CuGa2O4 [P4122] / r²SCAN / c-axis hole effective mass 23 m0
Rb<sub>2</sub>PbCl<sub>4</sub>F<sub>2</sub> [C2/m, monoclinic] / r²SCAN+rVV10 / m<sub>h</sub>* (∥ b) 0.64 m0 / hole effective mass at 3° from the a axis 11 m0 / hole eff. mass (3° from ab-plane normal) 21 m0
K3ScCr2Se6 [C2/m] / r²SCAN / effective mass of holes in the a direction 0.90 m0 / m<sub>h</sub>* (∥ b) 0.92 m0 / hole effective mass perpendicular to the ab plane 5.2 m0
LiLaS<sub>2</sub> [P2<sub>1</sub>/c, monoclinic] / r²SCAN / effective mass of holes in a direction inclined at 2° to [101] 0.42 m0 / effective mass of holes in a direction inclined at 2° to [10−1] 0.95 m0 / m<sub>h</sub>* (∥ b) 3.1 m0
Rb2MnSiS4 [Fddd] / r²SCAN+rVV10 / effective mass of holes in the a direction 5.3 m0 / m<sub>h</sub>* (∥ b) 7.8 m0
Na2ErBiS4 [P2/m] / r²SCAN / hole effective mass at 3° from the a axis 0.33 m0 / m<sub>h</sub>* (∥ b) 1.6 m0 / hole eff. mass (3° from ab-plane normal) 2.0 m0
Tl<sub>2</sub>CdCoF<sub>6</sub> [P2/m, monoclinic] / r²SCAN+U / hole effective mass at 25° from the a axis 14 m0 / m<sub>h</sub>* (∥ b) 24 m0 / effective mass of holes in a direction inclined at 11° to [101] 36 m0
(NH<sub>4</sub>)<sub>2</sub>Zn<sub>2</sub>P<sub>6</sub>O<sub>18</sub>·8H<sub>2</sub>O [P-1, triclinic] / r²SCAN+rVV10 / hole effective mass at 2° from the a axis 3.8 m0 / hole effective mass at 26° from the b axis 26 m0
Tl<sub>3</sub>AgI<sub>5</sub> [P-62c, hexagonal] / r²SCAN+rVV10 / valence-band hole effective mass within the ab plane 1.6 m0 / c-axis hole effective mass 1.0 m0
RbCeS<sub>2</sub>Cl [P2<sub>1</sub>/m, monoclinic] / r²SCAN+rVV10 / effective mass of holes in the a direction 1.4 m0 / m<sub>h</sub>* (∥ b) 3.6 m0
RbKTe [Pnma, orthorhombic] / r²SCAN+rVV10 / effective mass of holes in the a direction 1.7 m0 / m<sub>h</sub>* (∥ b) 3.9 m0 / c-axis hole effective mass 8.1 m0
BaBiO<sub>2</sub>Cl [Cmcm, orthorhombic] / r²SCAN / effective mass of holes in the a direction 1.4 m0 / c-axis hole effective mass 3.2 m0 / m<sub>h</sub>* (∥ b) 39 m0
Ge<sub>2</sub>OF<sub>5</sub> [C2/m, monoclinic] / r²SCAN / m<sub>h</sub>* (∥ b) 1.0 m0 / effective mass of holes at 6° to the c-axis 11 m0 / effective hole mass along a direction tilted 6° from the normal to the b–c plane 21 m0
C15H16N4O4 [C2221] / r²SCAN+rVV10 / effective mass of holes in the a direction 2.8 m0
CaNi3(P2O7)2 [P21/c] / r²SCAN+U / effective mass of holes at 12° to the c-axis 9.4 m0 / m<sub>h</sub>* (∥ b) 19 m0 / effective hole mass along a direction tilted 12° from the normal to the b–c plane 25 m0
Cr2AmF12 [P-1] / r²SCAN+U+rVV10 / effective mass of holes in a direction inclined at 17° to [111] 4.6 m0 / effective mass of holes in a direction inclined at 10° to [11−1] 8.6 m0 / effective mass of holes in a direction inclined at 9° to [1−10] 22 m0
Ba2CrSe4 [Pnma] / r²SCAN+rVV10 / m<sub>h</sub>* (∥ b) 0.73 m0 / c-axis hole effective mass 0.99 m0 / effective mass of holes in the a direction 1.5 m0
Ag<sub>2</sub>Zr(SeO<sub>3</sub>)<sub>2</sub>F<sub>2</sub> [Cmce, orthorhombic] / r²SCAN / c-axis hole effective mass 1.9 m0 / effective mass of holes in the a direction 2.0 m0
Li2BeCl4 [Pnma] / r²SCAN / m<sub>h</sub>* (∥ b) 2.1 m0 / effective mass of holes in the a direction 3.0 m0 / c-axis hole effective mass 4.7 m0
Ge<sub>2</sub>SiSe<sub>4</sub> [P2<sub>1</sub>/c, monoclinic] / r²SCAN+rVV10 / effective mass of holes at 5° to the c-axis 0.62 m0 / effective hole mass along a direction tilted 5° from the normal to the b–c plane 0.73 m0 / m<sub>h</sub>* (∥ b) 1.0 m0
NASICON-type Ti<sub>4</sub>Sn(PO<sub>4</sub>)<sub>6</sub> / r²SCAN / valence-band hole effective mass within the ab plane 8.9 m0 / c-axis hole effective mass 5.4 m0
K₃UCl₇ [Cm, No. 8] / r²SCAN+U / hole eff. mass (4° from ab-plane normal) 20 m0 / m<sub>h</sub>* (∥ b) 34 m0
CaZnO<sub>2</sub> [P3<sub>1</sub>21, trigonal] / r²SCAN / valence-band hole effective mass within the ab plane 6.1 m0 / c-axis hole effective mass 6.0 m0
RbTl<sub>2</sub>I<sub>3</sub> [I4/mmm, tetragonal] / r²SCAN+rVV10 / valence-band hole effective mass within the ab plane 0.44 m0 / c-axis hole effective mass 3.4 m0